With r2SCAN-D4//PBE0-D3(BJ), we obtain for the gas-phase reaction [BCl2(NEtMe)]2 → 2 BCl2(NEtMe) (remark: not checked against measurements) a 298 K dissociation enthalpy of 43.2 kJ mol⁻¹.

Calculations on a Ga atom (bonded to 4 O; 2.96 Å from the defect) at an O vacancy holding one H (charge +1; as H on metal; the missing O was bonded to 2 In and 1 Zn; nearest metals Zn at 1.9 Å, In at 2.1 Å, In at 2.3 Å, Ga at 3.2 Å and Ga at 3.3 Å) in InGaZnO₄ quenched into the amorphous state at 270 K ps⁻¹ with DFT (r2SCAN) (remark: not checked against measurements; a learned potential made the glass; without the cell's charged background, about 0.2 eV higher per unit of positive charge; with the core hole its sign may differ) yield a Ga 1s binding energy shift in the initial-state approximation, relative to the Ga mean in the pristine film of 0.08 eV and an initial-state chemical shift of the Ga 1s XPS binding energy from the same atom's defect-free value of 0.09 eV.

With HSE06 on r2SCAN geometries, we obtain for an In atom (neighbours O at 2.08, 2.09, 2.15 and 2.32 Å; nearest metal Zn at 3.01 Å; 2.03 Å from the defect) with the most spin in its sphere at an O vacancy (charge +1; the missing O was bonded to 4 In; nearest metals In at 2.0 Å, In at 2.4 Å, In at 2.6 Å, In at 2.6 Å and Zn at 3.3 Å) in amorphous In-Ga-Zn oxide (In:Ga:Zn = 5:1:3) (remark: a learned potential made the glass; it may ionize in a larger cell) a s-like net spin within the atom's PAW radius of 0.138 electrons, a p spin population ρp inside the atom's PAW sphere of 0.072 electrons and a nd↑ − nd↓ in the atom's PAW sphere of 0.008 electrons.

Calculations on the removal of one surface atom as InH3(g) on initially bare InP(110), after adsorbing 8.2 H per nm² (1.47 nm² cell) with rev-vdW-DF2//r2SCAN+rVV10 (remark: not checked against measurements; an upper bound) yield an energy of removal at the most favourable site found, using surface ligands where any are needed of 5.35 eV.

With optB88-vdW//r2SCAN+rVV10, we obtain for the reaction [C11H19O2]* + MoCl5 → Cl* + [C11H19O2]MoCl4 at a full inhibitor layer of 2,2,6,6-tetramethyl-3,5-heptanedione (enol) (bound by Hthd + NH2* → C11H19O2* + NH3; 1.7 per nm²), less one molecule per cell, on amorphous Si3N4 with 4.3 NH2 and 4.3 NH per nm² (1.16 nm² cell) (remark: not checked against measurements; a higher saddle may lie on the way; from a constrained structure, not a true saddle; its edge-sharing tetrahedra may be unusually reactive; one patch of a glass that a learned potential made; the adsorbed precursor is ionized, so this holds only at about one per cell; the reference layer relaxed to a lower form; the slab has a lower form) a barrier height measured from the adsorbed state of 3.58 eV.

Calculations on the Mg + Y system (two neutral atoms in free space) (lowest electronic state found, head-on collision, vs. center-of-mass energy) with scalar-relativistic LDA (remark: not checked against measurements) yield an internuclear separation at closest approach for E = 1000 eV of 0.4942 Å and an internuclear separation at closest approach for E = 3000 eV of 0.3226 Å.

Calculations on gaseous OsO3F2 (name: difluorotrioxoosmium) with B2GP-PLYP-D3(BJ)//ωB97X-D3(BJ) (remark: not checked against measurements; spin-contaminated) yield an EA_vert of 2.93 eV and an adiabatic electron affinity (AEA) of 3.13 eV.

Calculations on the aqueous equilibrium [MoO3F2(H2O)]²⁻ + HF ⇌ [MoO2F3(OH)]²⁻ + H2O with r2SCAN-D4/SMD//B3LYP-D4 with 12 explicit outer waters (remark: not checked against measurements, and ωB97M-V/SMD's mean absolute error on binding constants is 1.8 log units) yield a decimal logarithm of the equilibrium constant K at 25 °C of -0.5.

With a collision-limit estimate on ωB97M-V//PBE0-D3(BJ), we obtain for the gas-phase reaction Hf(NH2)(NMe2)3 → Hf(NMe2)3 + NH2 (remark: not checked against measurements) a log10 k∞ (s⁻¹), upper bound, 200 °C of -32.1, a log10 k∞ (s⁻¹), upper bound, 300 °C of -23.4 and a log10 k∞ (s⁻¹), upper bound, 400 °C of -17.4.

Calculations on the aqueous equilibrium [Ti(OH)4(H2O)2] + C6H6O ⇌ [Ti(C6H5O)(OH)3(H2O)] + 2 H2O (ligand, in any protonation state: phenolate) with ωB97M-V/SMD//B3LYP-D4 with 12 explicit outer waters (remark: not checked against measurements, and ωB97M-V/SMD's mean absolute error on binding constants is 1.8 log units) yield a decimal logarithm of the equilibrium constant K at 25 °C of 3.4 and a standard Gibbs free energy of reaction at 25 °C of -19.4 kJ mol⁻¹.

With HSE06 (partly with r2SCAN force constants) + T-matrix and Boltzmann transport, we obtain for a phosphorus-for-oxygen substitution (P_{O}) in zinc monoxide (ZnO) (N_defect = 1e20 cm^-3, charge state -1, free-carrier scattering omitted) (remark: the same calculation in r2SCAN missed its lab check on dopants that give free carriers; the defect's scattering is probably a little low; the change in the bonds probably reaches beyond the atoms calculated; the longest shear waves are probably too slow) an avg. phonon-defect relaxation rate 1/τ_def (f = 0.5 THz) of 0.034 ns⁻¹ and an avg. phonon-defect relaxation rate 1/τ_def (f = 1 THz) of 0.56 ns⁻¹.

Calculations on titanium vacancy diffusion in pentatitanium trisilicide (Ti₅Si₃) (No. 193) (diffusion of a constituent element) with DFT (r2SCAN) (remark: not checked against measurements; activation energies built on it missed their lab check) yield a diffusion barrier along [001] of 2.87 eV and an upper bound on the 3D migration barrier of 3.16 eV.

Calculations on Al(hfac)(CH3) adsorbed on Ru(0001) (hfac: hexafluoroacetylacetonate) with r2SCAN+rVV10//rev-vdW-DF2 (remark: the same calculation in rev-vdW-DF2 missed its lab check) yield an E_f [Al(s)/CH₄(g)/H₂O(g)/HF(g)/H₂(g) references] of 5.74 eV.

Calculations on gaseous ZnH(NEt2) (name: (diethylamido)hydridozinc) with B2GP-PLYP-D3(BJ)//ωB97X-D3(BJ) (remark: not checked against measurements) yield an IE_v of 7.58 eV and an IE_ad of 7.38 eV.

With DFT (r2SCAN), we obtain for a titanium interstitial defect (Tiᵢ) in hafnium zirconate (HfZrO₄) (No. 4) (ordered alloy) (remark: the spin is unsure; a lower state may be missing; this charge state isn't settled) a m_loc(Ti), q = +3, PAW-sphere projection of 0.64 μB, a m_loc(Ti), q = +2, PAW-sphere projection of 1.23 μB and a m_loc(Ti), q = +1, PAW-sphere projection of 0.66 μB.

With PBE0-D3(BJ) on r2SCAN+rVV10 geometries, we obtain for the reaction Si-O + CH3OH → Si-OCH3 + H-O of one molecule with one Si-O bond in organosilicate glass (SiCOH) with CH3/Si = 2/3 (Si₂₇C₁₈O₄₅H₅₄ model) (single reaction site picked for a low TS: breaking bond 1.63 Å, first shell of attacked Si 4 O, first shell of leaving O 2 Si, angle at leaving atom 134°) (remark: the glass is a bond-switching model) a calculated gamma-point energy gap of the simulation cell before exposure to the molecule of 7.97 eV, a calculated Eg(Γ) of the cell in the reactant complex of 6.79 eV, a calculated gamma-point energy gap of the simulation cell at the TS geometry of 7.60 eV and a calculated cell bandgap at the Γ point after the reaction of 7.84 eV.

Calculations on single Sb atom on unsupported 1H-phase MoS₂ monolayer with one Mo atom removed with HSE06+rVV10 on r2SCAN+rVV10 geometries (remark: not checked against measurements; a trap on the path costs more to leave; assumes that the spin changes freely; leaving the opening costs more) yield an Eb for penetration through the sheet, from the landing site of 1.32 eV.

Calculations on HCN on a ScSi(010) surface terminated by both Sc and Si atoms (indexed with c < a < b) with rev-vdW-DF2 (remark: this method missed its lab check on binding energies) yield an adsorption free energy in the harmonic approximation at 200 °C and 10 Pa of -0.60 eV, an adsorption free energy in the harmonic approximation at 300 °C and 10 Pa of -0.35 eV and an adsorption free energy in the harmonic approximation at 400 °C and 10 Pa of -0.11 eV.

With DFT (r2SCAN), we obtain for interstitial Ca in amorphous AlN (EF − E_VBM = Eg/2) (remark: not checked against measurements; a learned potential made the glass) a preferred charge state of 2 e.

Calculations on the reaction Cu(hfac)2* → Cu(hfac)* + hfac* on Al-terminated θ-CuAl2(001) precovered with 15.9 Al per nm² (1.83 nm² cell, hfac: hexafluoroacetylacetonate) with optB88-vdW//rev-vdW-DF2 (remark: the same calculation in rev-vdW-DF2 missed its lab check on clean surfaces' barriers; it binds differently on the clean surface) yield a transition-state energy relative to that on the clean surface, both referenced to the gas phase of 1.37 eV.

Calculations on O on C's site next to interstitial O in 4H-SiC (P63mc) (in its lowest form at each charge) with DD-r2SCAN (remark: its two charges lie on unlike sites or axes; not checked against measurements) yield a (2+/0) CTL above the VBM of 0.47 eV, a pressure coefficient of the (+2/0) transition level relative to the valence band maximum of 4 meV/GPa and a pressure coefficient of EC − ε(+2/0) of -1 meV/GPa.

With HSE06 on r2SCAN+rVV10 geometries, we obtain for P42/nmc tetragonal Hf₀.₅Zr₀.₅O₂, Dy on 12.5% of cation sites, compensating O vacancies on 3.12% of O sites (σ = 0, single SQS configuration, Hf₁₄Zr₁₄Dy₄O₆₂) (remark: not checked against measurements; the tetragonal cell is distorted, and is tetragonal only on average; nearer to cubic than to tetragonal; 4f levels left out) a ΔE_HOMO relative to the polar Pca2_1 phase, aligned at the anions of -0.01 eV and a conduction band minimum relative to that of the polar Pca21 phase (aligned at the anions) of 0.28 eV.

With hybrid DFT (HSE06), we obtain for O on N's site next to a vacancy of Ga in wurtzite GaN (P63mc) (charge -1, spin 1/2, about C1 symmetry, nucleus: N with 3 Ga at 1.92 to 1.93 Å, with the most spin) a ¹⁴N principal hyperfine coupling constant (smallest in magnitude) of -1.29 MHz, a ¹⁴N principal hyperfine coupling constant (middle by magnitude) of -1.34 MHz, a largest-magnitude principal value of the ¹⁴N hyperfine tensor of 114 MHz and a core contribution to A_iso(¹⁴N) of -39.2 MHz.

Calculations on wurtzite Zn0.67Mg0.33O with uncompensated vacancies on 6.25% of the O sites (stress-free, one quasi-random Zn32Mg16O45 cell, single domain) with r2SCAN+rVV10 (remark: not checked against measurements) yield an elastic modulus C11 of 197 GPa, an elastic modulus C12 of 109 GPa, an elastic modulus C13 of 96 GPa, an elastic modulus C33 of 178 GPa and an elastic modulus C44 of 45 GPa.

With HSE06 on r2SCAN geometries, we obtain for a Zn atom (neighbours O at 1.89, 1.94 and 1.99 Å; H at 1.68 Å; nearest metal Ga at 3.16 Å; 1.68 Å from the defect) at an O vacancy holding one H (charge 0; as H on metal; the missing O was bonded to 2 Ga and 1 Zn; nearest metals Ga at 1.6 Å, Ga at 1.9 Å, Zn at 2.2 Å, Ga at 3.2 Å and Ga at 3.3 Å) in amorphous In-Ga-Zn oxide (In:Ga:Zn = 1:3:2) (remark: not checked against measurements; a learned potential made the glass; the isotropic part lacks core polarization; this form is never the stable one in HSE06) an isotropic value of the ⁶⁷Zn hyperfine A tensor of 75.5 MHz, a ⁶⁷Zn hyperfine coupling Axx (smallest-magnitude principal value) of 68.9 MHz, a ⁶⁷Zn hyperfine principal value (intermediate in magnitude) of 70.3 MHz and a zinc-67 principal hyperfine parameter A of largest magnitude of 87.2 MHz.

Calculations on the reaction CH3C(CH2)CH2* → CH3C(CH)CH2* + H* on N/Ti-terminated TiN(100) with harmonic transition-state theory on rev-vdW-DF2 (remark: this method missed its lab check on barriers) yield a log10 kf(200 °C) in s⁻¹ of -6.6, a log10 kf(300 °C) in s⁻¹ of -3.1, a log10 kf(400 °C) in s⁻¹ of -0.7 and a log10 of the backward rate constant in site⁻¹ s⁻¹ at 300 °C and unit coverages of 10.5.

With rev-vdW-DF2, we obtain for cyclo[CH2CH2CH2CH2CH2CH2CH2CH2] adsorbed on Ir(211) (remark: this method missed its lab check) an adsorption energy (negative values indicate binding) of -0.99 eV and a formation energy referenced to gas-phase CH₄ and H₂ of 4.48 eV.

Calculations on a Zn atom (neighbours O at 1.97, 2.03, 2.07 and 2.19 Å; H at 1.86 Å; nearest metal Zn at 2.96 Å; 1.79 Å from the defect) at an O vacancy holding one H (charge +1; as H on metal; the missing O was bonded to 2 In and 2 Zn; nearest metals Zn at 1.8 Å, In at 2.2 Å, Zn at 2.6 Å, In at 3.1 Å and Ga at 3.1 Å) in amorphous In-Ga-Zn oxide (In:Ga:Zn = 3:1:1) with LAK ΔSCF on r2SCAN geometries (remark: not checked against measurements; a learned potential made the glass; without the cell's charged background, about 0.2 eV higher per unit of positive charge) yield a Zn 2p chemical shift in binding energy, referenced to the average of all Zn sites in the defect-free film of 0.17 eV.

Calculations on V_O in amorphous In-Ga-O (In:Ga = 2:1 at. ratio) (site average, O bonded to 2×In + 1×Ga) with DFT (r2SCAN) (remark: a learned potential made the glass; not checked against measurements) yield an E − ⟨E⟩ over O sites at q = +2 of 0.03 eV.

Calculations on gaseous AsH2I⁻ (doublet, anion of: iodoarsine) with ωB97X-D3(BJ) yield a centre-to-ligand As–H distance of 1.520 Å, a distance between the arsenic and iodine atoms of 3.205 Å, an angle subtended at As by two H atoms of 92 ° and a hydrogen–arsenic–iodine angle of 86 °.

With RPBE//rev-vdW-DF2, we obtain for *Nb(CH₃)₃Cl → *Nb(CH₃)₃ + *Cl on NbSi₂(101̄2) (Si-terminated) (remark: this method puts whole depositions too far uphill; the surface itself rearranges) a ΔE_rxn (species adsorbed separately) of -0.54 eV.

Calculations on a boron-for-gallium substitution (B_{Ga}) in gallium monophosphide (GaP) (electrically neutral, 1x10^20 defects/cc) with HSE06 (partly with r2SCAN force constants) + T-matrix and Boltzmann transport (remark: the same calculation in r2SCAN missed its lab check) yield an avg. phonon-defect relaxation rate 1/τ_def (f = 0.5 THz) of 0.010 ns⁻¹, an avg. phonon-defect relaxation rate 1/τ_def (f = 1 THz) of 0.17 ns⁻¹, an avg. phonon-defect relaxation rate 1/τ_def (f = 1.5 THz) of 1.0 ns⁻¹, an avg. phonon-defect relaxation rate 1/τ_def (f = 2 THz) of 4.1 ns⁻¹ and an avg. phonon-defect relaxation rate 1/τ_def (f = 3 THz) of 33 ns⁻¹.